First-principles data

Q: What does GGA-PBEsol give for KYHf2O6 (space group Amm2)?
A: The formation energy per atom is -3.24 eV atom⁻¹.

Q: What does GW (G0W0@PBE) give for wurtzite GaN (space group P63mc, No. 186)?
A: The calculated band gap Eg is 3.12 eV.
Measurements on GaN (P63mc) find a band gap of 3.4 eV (2H).

Q: What does rev-vdW-DF2 give for AlAs6B5 (space group Pm, No. 6)?
A: The harmonic mean of the directional hole effective masses is 0.275 m_e.

Q: What does PBE+D3(BJ) give for ordered W0.5Mo0.5S2 (space group Pmma, No. 51) (at 1 GPa)?
A: The electron effective mass m* is 0.58 m_e.

Task: estimate the SevenNet-l3i5 (machine-learned potential) result for Sc5Ga2N7 (space group C2/m).
Answer: bulk modulus K 192 GPa

Q: What does MACE-MPA-0 (machine-learned potential) give for MgPd2Sr2 (space group C2/c, No. 15)?
A: The Voigt–Reuss–Hill shear modulus is 19.58 GPa, the E_Hill is 50.37 GPa, the polycrystalline Poisson's ratio ν (Hill average) is 0.286, the isotropic aggregate VP is 3.553 km s⁻¹, the S-wave velocity of the polycrystalline material is 1.944 km s⁻¹ and the θD^el is 216.7 K.

Task: estimate the LDA result for BaO6PbZr2 (space group Pmm2, No. 25) (biaxially strained by -3% in the (001) plane).
Answer: longest O bond length in the first coordination shell 2.328 Å and strain component in the direction normal to (001) 3.381 %

Task: estimate the PBEsol+D3 result for AlBN2 (space group P-3m1) (at 6 GPa).
Answer: electron effective mass m* 0.51 m_e